First-principles data

compound  space group  case  functional  remark  result
Sn interstitial inside the layer of free-standing monolayer 1T-SnS2  -  -  dielectric-dependent range-separated hybrid r2SCAN  -  maximum stable charge state 2 e; minimum stable defect charge q_min -1 e
ordered In0.125Al0.875N  #8  interstitial phosphorus, ordered phase of the alloy  DD-RSH-CAM  a lower state may be missing; the guest may have taken a host atom's site; this method missed its lab check  most positive stable charge state 5 e
α-SnO  #129  gadolinium substitutional on tin  r2SCAN+rVV10 with HSE06 band edges  a further charge may be stable; this method missed its lab check  most positive stable charge state 1 e; lowest stable charge state q 0.00 e
TiZrPb2O6  #160  copper substitutional on lead, Wyckoff 3a site, 9-fold coordinated by O, mean neighbour distance 2.77 Å  r2SCAN with HSE06 band edges  a further charge may be stable; this method missed its lab check  most positive stable charge state 1 e
FeSi-type RuSi  P213  interstitial Co  hybrid DFT (HSE06)  a lower state may be missing; a charge may not be stable; a further charge may be stable; this method missed its lab check  most positive stable charge state 1 e; lowest stable charge state q -2 e
m-HfO2  -  potassium substitutional on hafnium  DD-RSH-CAM  a further charge may be stable  most positive stable charge state 1 e; lowest stable charge state q -3 e
3R-MoS2  -  gallium substitutional on molybdenum  r2SCAN+rVV10 with HSE06 band edges  this method missed its lab check  most positive stable charge state 0.00 e
sinoite (Si2ON2)  -  molybdenum substitutional on silicon  r2SCAN with HSE06 band edges  -  most positive stable charge state 2 e; lowest stable charge state q -3 e
ZrSiO4  #141  zinc substitutional on zirconium  r2SCAN with HSE06 band edges  a further charge may be stable  most positive stable charge state 0.00 e; lowest stable charge state q -2 e
beta-SiC  -  interstitial palladium  DD-RSH-CAM  a lower state may be missing; a further charge may be stable; this method missed its lab check  most positive stable charge state 2 e; lowest stable charge state q 0.00 e
zinc-blende CdS  F-43m  B on Cd's site  hybrid DFT (HSE06)  a further charge may be stable; this method missed its lab check  most positive stable charge state 1 e; lowest stable charge state q 0.00 e
diamond-cubic Ge  #227  interstitial nitrogen  r2SCAN with HSE06 band edges  a further charge may be stable; a lower state may be missing; this method missed its lab check  most positive stable charge state 0.00 e; lowest stable charge state q -1 e
c-Si  -  substitutional indium atom  hybrid DFT (HSE06)  a further charge may be stable; not checked against measurements  most positive stable charge state 0.00 e; lowest stable charge state q -1 e
anatase TiO2  #141  interstitial molybdenum  r2SCAN with HSE06 band edges  a lower state may be missing; a further charge may be stable  most positive stable charge state 6 e; lowest stable charge state q 1 e
Al3YN4  #8  tin substitutional on aluminum, atomically ordered alloy, substitution at the 2a Wyckoff site, 4 neighbouring N atoms, average site–N distance 1.96 Å  DD-RSH-CAM  a further charge may be stable; this method missed its lab check  most positive stable charge state 1 e
cubic diamond (C)  -  substitutional rhenium atom  DD-RSH-CAM  -  most positive stable charge state 1 e; lowest stable charge state q -1 e
substitutional defect Sb_Mo in an unsupported 2H-MoSe2 sheet one monolayer thick  -  -  hybrid DFT (HSE06)  -  maximum stable charge state 1 e; minimum stable defect charge q_min -1 e
bixbyite Dy2O3  -  gallium substitutional on dysprosium, Wyckoff 8a site, 6-fold coordinated by O, mean neighbour distance 2.28 Å  r2SCAN with HSE06 band edges  -  most positive stable charge state 2 e; lowest stable charge state q -2 e
wurtzite ZnO  #186  chromium substitutional on zinc  r2SCAN with HSE06 band edges  a further charge may be stable; this method missed its lab check  most positive stable charge state 2 e; lowest stable charge state q 0.00 e
C on S's site in free-standing monolayer 1T-HfS2  -  -  dielectric-dependent range-separated hybrid r2SCAN  -  maximum stable charge state 2 e; minimum stable defect charge q_min -2 e
zinc-blende ZnTe  -  interstitial sodium  hybrid DFT (HSE06)  a lower state may be missing; this method missed its lab check  most positive stable charge state 1 e; lowest stable charge state q 0.00 e
tetragonal ZrO2  -  scandium substitutional on zirconium  DD-RSH-CAM  this method missed its lab check  most positive stable charge state 1 e; lowest stable charge state q -1 e
2H-WSe2  P63/mmc  Ga on W's site  r2SCAN+rVV10 with HSE06 band edges  this method missed its lab check  most positive stable charge state 0.00 e
tetragonal PbTiO3  P4mm  As on O's site, on the 1b site with 1 Ti neighbours at a mean 1.76 Å  DD-RSH-CAM  a further charge may be stable; this method missed its lab check  most positive stable charge state 5 e; lowest stable charge state q -1 e